Calculated properties

LiZn2InTe4 (Pmn21) by HSE06 => calculated electronic band gap 2.21 eV
lutetium arsenate (No. 141), hydrogen in an interstitial position by the study of a defect (r2SCAN, against HSE06's band edges) => formation energy of the defect with the Fermi level at mid-gap, under growth conditions that favour it 0.86 eV
Ba4Cd4Ge19 (No. 217) by HSE06 => calculated direct band gap 0.45 eV, calculated energy gap including spin-orbit interaction 0.39 eV
Mn3Ga2C (No. 213) by r²SCAN => formation energy per atom -0.15 eV atom⁻¹
germanium arsenide (No. 15) by r²SCAN => magnetic moment 0.00 μB/atom
Co2SiP (No. 11) by r²SCAN => tensile modulus 341 GPa
PbMgIn4Te4I4 (No. 156), hydrogen in an interstitial position by the study of a defect (r2SCAN+rVV10, against HSE06's band edges) => formation energy of the defect with the Fermi level at mid-gap, under growth conditions that favour it 1.53 eV
(0 4 1) Nb5Co surface (No. 65), spin-restricted by r²SCAN => specific surface energy 2.45 J m⁻²
Ni2TaAl (Fm-3m), (111) surface, no spin by r²SCAN => specific surface energy 2.31 J m⁻²
cesium magnesium chloride (No. 194) by r2SCAN+rVV10 => formation energy per atom -2.35 eV atom⁻¹
LiMg2AlTe4 (No. 121) by r²SCAN => shear modulus μ 14 GPa, tensile modulus 37 GPa
(10-17) Sc5Pd4Pt5ZnSn4 surface (No. 156) by r²SCAN => specific surface energy 1.31 J m⁻²
Mn8Sb16O33 (No. 1), neutral oxygen-site vacancy by r2SCAN+U => ΔM_tot per vacancy 2 Bohr magnetons
V5GaC2 (Immm), (121) surface by r²SCAN => work function Φ 4.20 eV
Cs2CaGeTe2Se2 (No. 42) by HSE06+D3 => calculated electronic band gap 1.96 eV
(3 1 1) KBaRhMoO6 surface (No. 216) by r²SCAN (remark: may be polar) => specific surface energy 1.29 J m⁻²
Tl3BaSr8PdNb11O40 (No. 6) by r2SCANh => formation energy per atom -2.88 eV atom⁻¹
YSAG (yttrium scandium aluminum garnet) by r²SCAN => formation energy per atom -3.71 eV atom⁻¹
(0 0 1) Nb3MoTe2 surface (No. 99) by r2SCAN+rVV10 => specific surface energy 0.25 J m⁻²
ZnAl2SiN4 (No. 26) by r²SCAN => density 4.09 g/cc, ΔE vs. competing phases 7 meV per atom, cohesive energy 5.36 eV atom⁻¹
CmAs23Te12Se24 (No. 8) by r2SCAN+rVV10 => density 5.65 g/cc, ΔE vs. competing phases 15 meV per atom, cohesive energy 2.98 eV atom⁻¹
Pt4Al (No. 87) by r²SCAN => shear modulus μ 49 GPa, tensile modulus 137 GPa
Ir2Pt (P-3m1) by r²SCAN => shear modulus μ 144 GPa, tensile modulus 377 GPa
aluminum nitride (No. 223) by G₀W₀@r2SCAN, before the exciton => calculated fundamental gap from G0W0 without electron–hole interaction 4.74 eV